DFT results

| formula | space group | system | theory | remark | result |
|---|---|---|---|---|---|
| Ta$_2$WNb$_3$C$_3$N$_3$ | P31m | V$_{\mathrm{Ta}}$[0], 36-atom cell, from the pure elements | GGA-PBEsol | - | defect formation energy 3.96 eV |
| Sb$_2$STe$_2$ | R3m | - | PBE+D3(BJ) | doubtful | m$_e$* 0.11 m_e |
| TaNb2C3 | I4/mmm | (001) surface, 20.0 Å film | r²SCAN | - | E$_{vac}$ − E$_F$ 3.52 eV |
| MgSc | R$\bar{3}$m | V$_{\mathrm{Mg}}$[0], 32-atom cell, Sc-rich | GGA-PBEsol | - | defect formation energy 1.70 eV |
| Lu$_2$SO$_2$ | Ima2 | - | r²SCAN+D3(BJ) | doubtful: it includes the strain energy of another functional's geometry | alloy formation enthalpy from the R$\bar{3}$c parent compounds Lu$_2$S$_3$ and Lu$_2$O$_3$ 49.82 meV per atom |
| GaAlN$_2$ | P3m1 | V$_{\mathrm{Al}}$[0], under +0.5% of biaxial strain in the (0001) plane, 36-atom cell, from the pure elements | GGA-PBEsol | - | defect formation energy 9.37 eV |
| Ga$_2$AlSb$_3$ | C222$_1$ | Mg$_{\mathrm{Ga}}$ (site 1 of 2), 6.25% Mg | GGA-PBEsol | - | computed maximum gap around the Fermi energy 0.454 eV; computed occupied-unoccupied gap 0.000 eV |
| AgCu2Al3 | C2 | (100) surface, 9.1 Å film | PET-OMat-S (machine-learned potential) | - | E$_{surf}$ 0.59 J m⁻² |